Calculated properties

reaction 5 TiCpCl3(g) + 7 SiH3N(CH3)2(g) → Ti5Si3(s) + 4 cyclo[CH(SiH3)CHCHCHCH](g) + CpH(g) + 7 CH3NCH2(g) + 15 HCl(g) | CCSD(T) with measured sublimation enthalpies and rev-vdW-DF2's formation energy of the solid | reaction enthalpy at 298 K 25.35 eV
HfO2/SiO2 on (001) Si0.75Ge0.25 coherently strained to silicon, added O atom (bonded to 1 H at 0.96 Å and 1 Si at 1.64 Å with an angle of 119°; 0.4 Å into the amorphous SiO2 from the Si0.75Ge0.25/SiO2 interface at the channel's upper face) at a Si dangling bond (backed by one Ge, one O and one Si) with added OH (charge 0; 0.2 Å into the amorphous SiO2 from the Si0.75Ge0.25/SiO2 interface at the channel's upper face) in a stack | DFT-HSE06 (remark: one small model of the interface; the alloy is an ordered stand-in) | intrinsic-atomic-orbital (IAO) charge of O (ground state) -0.83 e
the gas-phase ligand exchange MoH2Cp2 + TiCl4 → MoHCp2Cl + TiHCl3 | ωB97M-V//ωB97X-D3(BJ) | Eckart tunneling factor at the highest transition state (100 °C) 1 | Eckart tunneling factor at the highest transition state (200 °C) 1 | Eckart tunneling factor at the highest transition state (300 °C) 1 | Eckart tunneling factor at the highest transition state (400 °C) 1
amorphous 3:2:1 indium-gallium-zinc oxide, Ga atom (bonded to 4 O; 3.93 Å from the defect) at interstitial H (charge -1; as a hydroxyl; nearest metals Ga at 2.3 Å, Zn at 2.6 Å, In at 2.7 Å, Ga at 2.7 Å and Ga at 3.0 Å) | LAK on r2SCAN geometries (remark: such values missed their lab check; a learned potential made the glass; it may ionize in a larger cell; metals trap two of the electrons, and in HSE06 such forms are almost never as stable as charge +1) | quadrupole coupling C_Q of ⁷¹Ga -17.0 MHz
CuBr(110), reaction Cu* + CO(g) → Cu(CO)* at a top Cu atom (originally bonded to 3 Br), 1.78 nm² cell | r2SCAN+rVV10 (remark: not checked against measurements; the whole slab distorted, so it may not be the real surface) | reaction energy of the ligand's uptake -1.05 eV
monoclinic GaInO4Zn [#10], (Al_{Zn}–O_{i}) defect complex, with its cations ordered, net spin 0 μB at charge +1 and 1 μB at charge 0, in a metastable form at charge +1 | DD-r2SCAN (remark: a lower electronic state was found; one charge is never the lowest (negative U); from an extrapolated curve; such barriers missed their lab check, and real ones can be far lower) | classical capture barrier from the configuration-coordinate curves (electron capture at charge +1) 0.37 eV | Marcus capture barrier (electron capture at charge +1) 0.22 eV | Marcus capture barrier (hole capture at charge 0) 0.06 eV
initially bare ZrN(100), after adsorbing 9.5 I per nm², 0.84 nm² cell | r2SCAN+rVV10 (remark: from a provisional projection) | mean I-Zr ICOHP (added I bonded to 2 Zr) -2.62 eV | mean I-Zr bond order ICOBI (added I bonded to 2 Zr) 0.57
unfunctionalized GaN(10-10), ordered monolayer of the phosphonic acid C8H19O3P (R-PO(OH)2 → RPO3H* + H*, R = octyl, H* on a surface anion) | BEEF-vdW on rev-vdW-DF2 geometries (remark: not checked against measurements; a small difference, which magnifies errors; at one density or more, protons moved, so the layer isn't quite the equation's product) | reaction energy per added molecule (on going from 2.43 to 3.04 per nm², negative if favourable) -5.4 eV | reaction energy per added molecule (on going from 3.04 to 4.06 per nm², negative if favourable) -1.8 eV
a-SiO2 on a-InGaZnO4 (model 2), O atom (bonded to 1 Si at 1.67 Å, 1 Zn at 1.89 Å and 1 In at 2.08 Å; 2.6 Å from the defect's centre; 0.5 Å into the amorphous SiO2 from the interface) at an O vacancy with added 2 F (charge 0; 1.8 Å into the amorphous SiO2 from the interface) in a stack | PBEsol ΔSCF on HSE06 geometries (remark: atoms' shifts narrowly missed their lab check; one small model of the interface; includes this model's interface dipole) | core-level O 1s binding-energy shift (relative to the mean line inside the amorphous InGaZnO4 without the defect) 0.52 eV | initial-state part of the O 1s shift (relative to the mean line inside the amorphous InGaZnO4 without the defect) -0.26 eV | final-state (screening) part of the O 1s shift (relative to the mean line inside the amorphous InGaZnO4 without the defect) 0.78 eV
amorphous SiOCN with 11% H (modelled as Si40O40N18C10H14), reaction Si-C + HCl → Si-Cl + H-C of one molecule with one Si-C bond, at one 1.98 Å bond picked for a low transition state, with the attacked Si bonded to 3 O and 1 C, and the leaving C to 2 H and 2 Si at angles of 101°, 102° and 140° to the bond | r2SCAN+rVV10 (remark: this method missed its lab check on reaction energies; the glass is a bond-switching model; includes a lasting rearrangement of the glass) | free energy of reaction (each gas at 1 bar, 25 °C) -2.18 eV | free energy of reaction (each gas at 1 bar, 400 °C) -1.64 eV | free energy of reaction (each gas at 1 bar, 900 °C) -0.93 eV
Zr on Ru's site in amorphous Ru50Zr50, mean over sites | DFT-r2SCAN (remark: not checked against measurements; a learned potential made the glass) | substitution energy (against bulk Zr and bulk Ru) 0.86 eV
uncoated wurtzite-phase ZnO (10-10), ordered monolayer of the carboxylic acid C9H18O2 (R-COOH → RCOO* + H*, R = octyl, H* on a surface anion), 4.47 molecules per nm², 3 per cell | rev-vdW-DF2 (remark: this kind of calculation missed its lab check) | monolayer thickness (from the uncoated surface's top atom to the molecules', not counting H) 10.9 Å